Calculated properties

Compound, Symmetry, System, Functional, Remark, Result
Mn3HgTe4, P1, +1.5% uniaxial strain along [010], HSE12s, -, volume 33.9 Å³ per atom
PtPb2, Fm-3m, -, DFT-LDA, -, formation energy -0.10 eV per atom
MoCu2, I4/mmm, -, PET-OMat-S (machine-learned potential), -, elastic constant C44 103.5 GPa; Poisson's ratio (Hill average) 0.354; longitudinal speed of sound in a polycrystal 5.089 km/s; transverse speed of sound in a polycrystal 2.417 km/s; elastic Debye temperature 343.1 K
RbSnAs, R3m, -, r2SCAN meta-GGA, -, volume 33.9 Å³ per atom
Mn2As3P5, P1, -, vdW-DF-cx, doubtful: the gap is so narrow that the bands may be crossed or inverted, calculated band gap 0.04 eV
inverse perovskite Ce3InN, -, -, DFT (PBEsol), -, volume 22.7 Å³ per atom
Hf2SnS4Se2, P-3m1, +5.4% shear strain between [0001] and [1-100], r²SCAN+D3(BJ), -, calculated smallest direct gap 1.282 eV
BeCd2Zn5S8, R3m, -, MACE-MPA-0 (machine-learned potential), -, elastic constant C44 21.58 GPa; Poisson's ratio (Hill average) 0.325; longitudinal speed of sound in a polycrystal 4.984 km/s; transverse speed of sound in a polycrystal 2.540 km/s; elastic Debye temperature 307.8 K